Calculated properties

formula & symmetry & case & theory & remark & result \\
\hline
CaIn$_{2}$Pd & Cmcm & (0 0 1) face, 15.5 Å film & vdW-DF3-opt1 & doubtful: it includes the strain energy of another functional's geometry & surface energy per unit area 1.19 J/m² \\
BiNSr$_{2}$Zn & P2$_{1}$/m & (0 1 0) face, 6.3 Å film & PBEsol & doubtful & E$_{vac}$ − E$_{VBM}$ 3.67 eV \\
SrRh2SiGe & I4mm & neutral Si vacancy, 25-atom cell, from the pure elements & HSE06 & doubtful: it includes the strain energy of another functional's geometry & E$_{f}$ 3.24 eV \\
CrO$_{5}$PZn & P-1 & neutral O vacancy defect (Vac$_{\mathrm{O}}$) (site 1 of 3), 32-atom cell, from the pure elements & HSE06 & doubtful: it includes the strain energy of another functional's geometry & E$_{f}$ 4.48 eV \\
C$_{2}$GeNb$_{4}$Sb & P-6m2 & - & HSE06 & - & density of electronic states g(E) within roughly 0.4 eV on either side of the Fermi level 0.368 states/eV per atom \\
CdO$_{3}$Sr$_{2}$ & Imm2 & neutral antisite Sr on the Cd sublattice (Sr$_{\mathrm{Cd}}$), 30-atom cell & r2SCAN & - & calculated largest gap near E$_{F}$ 2.405 eV; calculated E$_{gap}$ (HOMO-LUMO) 2.405 eV \\
NbNi2Te2Se & P-1 & neutral Se-on-Nb antisite, 36-atom cell & r2SCAN+rVV10 & - & average outward displacement of the defect's nearest neighbors 0.085 angstrom; maximum change in position of a host atom 0.439 angstrom \\
Co$_{3}$Si$_{5}$V & I-4m2 & Co-site Pd (Pd$_{\mathrm{Co}}$) (next to 8 Si), 1 in 12 & v2-sregTM & - & density of electronic states g(E) within roughly 0.4 eV on either side of the Fermi level 0.309 states/eV per atom \\
CuAl3P2Se2 & P-4m2 & Sn substituting for P, 1 in 8 & HSE06 & - & calculated largest gap near E$_{F}$ 1.206 eV; calculated E$_{gap}$ (HOMO-LUMO) 0.000 eV \\
ZrS & I41md & Sn substituting for Zr, 1 in 18 & r2SCAN & - & energy of substitution 4.18 eV \\
Zr2PtGa2 & P4/mbm & - & r2SCAN & - & E$_{form}$ -0.93 eV/atom \\
Sc$_{3}$Si$_{2}$ & P4/mbm & Si-site Ni (Ni$_{\mathrm{Si}}$), 1 in 12 & r2SCAN & - & density of electronic states g(E) within roughly 0.4 eV on either side of the Fermi level 0.796 states/eV per atom \\